Calculated properties

BaOsF6 (11-20) surface in R-3m, rhombohedral, 11.3 Å film by r2SCAN+rVV10 (remark: doubtful: it includes the strain energy of another functional's geometry) -> surface energy per unit area 0.37 J/m2
InGaS2 in P21/m, (010) surface, 7.3 Å film by vdW-DF3-opt1 (remark: doubtful: it includes the strain energy of another functional's geometry) -> surface energy per unit area 0.32 J/m2
epsilon-Ti2N in P42/mnm, (110) surface, 13.9 Å film by BEEF-vdW (remark: doubtful: it includes the strain energy of another functional's geometry) -> surface energy per unit area 2.49 J/m2
Pd3Ni (0001) surface in P63/mmc, hexagonal, 8.8 Å film by r2SCAN -> surface energy per unit area 1.36 J/m2
LaIr2GeP (100) surface in P4/nmm, tetragonal, 8.3 Å film by r2SCAN+SOC -> surface energy per unit area 1.15 J/m2
PdAuAg4 in C2/m, (100) surface, 8.5 Å film by HSE06 (remark: doubtful: it includes the strain energy of another functional's geometry) -> surface energy per unit area 0.95 J/m2
Pt3In8Ga (111) surface in Pm-3m, cubic, 11.1 Å film by MS-PBEl (remark: doubtful: it includes the strain energy of another functional's geometry) -> surface energy per unit area 0.71 J/m2
Cd2Hg2ZnS5 (100) surface in I-4m2, tetragonal, 4.0 Å film by LDA -> surface energy per unit area 0.49 J/m2
Tl2SeBr6 (101) surface in I4/m, tetragonal, 5.9 Å film by LDA (remark: doubtful: it includes the strain energy of another functional's geometry) -> surface energy per unit area 0.09 J/m2
SrCuMnGe2 (100) surface in I-4m2, tetragonal, 6.3 Å film by HISS (remark: doubtful: it includes the strain energy of another functional's geometry) -> surface energy per unit area 1.23 J/m2
V3Al (110) surface in P4/mmm, tetragonal, 4.3 Å film by r2SCAN -> surface energy per unit area 2.32 J/m2
PdSnS (001) surface in P213, cubic, 12.2 Å film by PBEsol -> surface energy per unit area 0.82 J/m2